DFT results

r2SCAN meta-GGA gives Ti2C (space group P42/mnm) a bulk modulus of 194 GPa.
r2SCAN meta-GGA gives In2Ga3O6N (space group No. 186) a mean atomic volume of 11.5 A^3/atom.